| Formula | Space group | Functional | Energy separation between the two highest valence bands [eV] |
|---|---|---|---|
| BaCaTe2 | I41/amd | r2SCAN+rVV10 | 0.00 |
| CsAsF6 | R-3 | r²SCAN | 0.00 |
| Rb2PbSnO4 | Pmn2_1 | r²SCAN | 0.00 |
| Ra2LuBiO6 | Fm-3m | r²SCAN | 0.00 |
| BaSmAuTe3 | Cmcm | r2SCAN+rVV10 | 0.05 |
| RbKTe | Pnma | r2SCAN+rVV10 | 0.00 |
| Na3SnSi3O9F | C2/m | r²SCAN | 0.08 |
| KPtPaS3 | Cmcm | r²SCAN | 0.00 |
| LaZn3P3 | P6_3/m | r²SCAN | 0.42 |
| C20H10N4O4 | Cmce | r2SCAN+rVV10 | 0.00 |
| SrLa2Ta2N6 | I4/mmm | r²SCAN | 0.09 |
| ullmannite-type IrSbSe | P2_13 | r²SCAN | 0.13 |
| C6H6N2O5 | P-1 | r2SCAN+rVV10 | 0.00 |
| CrAlP | I4mm | r²SCAN | 1.15 |
| CaMg2AsN | P4/mmm | r²SCAN | 0.00 |
| NaAl2O2(PO4) | C2/c | r²SCAN | 0.14 |